| compound | case | theory | remark | result |
|---|---|---|---|---|
| Cu(111) (clean surface) | reaction Ta(NtBu)(NMe2)3 → Ta(NtBu)(NMe2)2* + NMe2* (Ta(NtBu)(NMe2)3 = (tert-butylimido)tris(dimethylamido)tantalum), A = 1.48 nm² per cell | rev-vdW-DF2//r²SCAN+rVV10 | r2SCAN+rVV10 missed its lab check on barriers | Ea from the adsorbed state 0.64 eV; transition-state energy referenced to the reactants at infinite separation -0.77 eV |
| amorphous HfO2 with 6.7 OH per nm² | reaction Hf(NEtMe)4 → HfC12H32N4(H)* (in which the surface's O-H bond parts, with what it took from the surface in brackets; Hf(NEtMe)4 = tetrakis(ethylmethylamido)hafnium) at a full inhibitor layer of butylphosphonic acid (bound by BuPO3H2 + OH* → PC4H10O3* + H2O; 3.3 per nm²), less one molecule per cell,, 1.19 nm² cell, gas at 10 Pa | transition-state theory on r²SCAN+rVV10 | not checked against measurements; from a constrained structure, not a true saddle; one patch of a glass that a learned potential made; the product can fall back, so it assumes a further step that takes 1 s; with estimated vibrations | log10 of the net rate per site in s⁻¹ at 150 °C, ignoring competing reactions 3.2; log10 of the net rate per site in s⁻¹ at 250 °C, ignoring competing reactions -0.8; log10 of the net rate per site in s⁻¹ at 350 °C, ignoring competing reactions -3.6 |
| a-Al2O3 with a surface OH coverage of 7.2 per nm² | bis(acetylacetonato)dioxomolybdenum adsorbed on a full inhibitor layer of acetylacetone (enol) (bound by Hacac + OH* → C5H7O2* + H2O; 3.6 per nm²), A = 1.11 nm² per cell | transition-state theory on HSE06-D3(BJ)//r²SCAN+rVV10 | not checked against measurements; crowded by its periodic images; one patch of a glass that a learned potential made; the slab has a lower form; with estimated vibrations | molecular desorption activation energy from the local Arrhenius slope at 250 °C 0.74 eV; log10 of the molecular desorption rate constant in s⁻¹ at 150 °C 9.8; log10 of the molecular desorption rate constant in s⁻¹ at 250 °C 11.5; log10 of the molecular desorption rate constant in s⁻¹ at 350 °C 12.6 |
| amorphous SiO2 with 4.1 OH per nm² | reaction O-H* + Ru(acac)3 → O-Ru(acac)2* + Hacac (Ru(acac)3 = tris(acetylacetonato)ruthenium) at a full inhibitor layer of (dimethylamino)trimethylsilane (bound by SiMe3(NMe2) + H* → SiC3H9* + C2H7N; 2.8 per nm²), less one molecule per cell,, 1.45 nm² cell, gas at 10 Pa | transition-state theory on HSE06-D3(BJ)//r²SCAN+rVV10 | not checked against measurements; crowded by its periodic images; from a constrained structure, not a true saddle; one patch of a glass that a learned potential made; the slab has a lower form; the top may be a constrained point on the way into the layer; with estimated vibrations | log10 of the first-order rate constant for reaction of the adsorbed species, in s⁻¹, at 250 °C -7.9 |
| bare Si0.5Ge0.5(100), with buckled dimers (p(2×2)) | reaction Si3H8 → SiH(SiH3)2* + H*, 1.22 nm² cell | r²SCAN+rVV10 | not checked against measurements; one random arrangement of the alloy | ΔE, separated reactants → adsorbed products -2.48 eV |
| bare (100) face of TiN | reaction MoCl5 → MoCl4* + Cl* at a full inhibitor layer of methanesulfonic acid (bound by MeSO3H → CH3SO3* + ½ H2; 5.6 per nm²), less one molecule per cell,, A = 1.78 nm² per cell | rev-vdW-DF2//r²SCAN+rVV10 | not checked against measurements; from a constrained structure, not a true saddle | transition-state energy referenced to the reactants at infinite separation -0.63 eV; ΔETS = ETS(with inhibitor) − ETS(without inhibitor), best site on each surface 4.20 eV |
| bare W-terminated WC(0001) | (cyclopentadienyl)tris(dimethylamido)hafnium adsorbed, A = 0.88 nm² per cell | optB88-vdW//r²SCAN+rVV10 | not checked against measurements | molecular adsorption energy (negative if bound) -3.13 eV |
| Rh(111) (clean surface) | reaction MoO2Cl2 → MoOCl2* + O* at a full inhibitor layer of (dimethylamino)trimethylsilane (bound by SiMe3(NMe2) → SiC5H14N* + ½ H2; 2.0 per nm²), at a gas pressure of 10 Pa, in a 0.99 nm² simulation cell | transition-state theory on rev-vdW-DF2//r²SCAN+rVV10 | not checked against measurements; its electronic state is in doubt; r2SCAN+rVV10's magnetism here may be an artefact; the inhibitors move aside, over an unknown barrier; the product can fall back, so it assumes a further step that takes 1 s; with estimated vibrations | log10 of the net rate per site in s⁻¹ at 250 °C, ignoring competing reactions -3.9; log10 of the net rate per site in s⁻¹ at 400 °C, ignoring competing reactions -4.5; log10 of the net rate per site in s⁻¹ at 550 °C, ignoring competing reactions -6.0 |